Within DFT-r2SCAN, H3 Hf3 Ir1 Ni2 [C2/c, No. 15] is found to have a net moment of 0.00 μB/atom.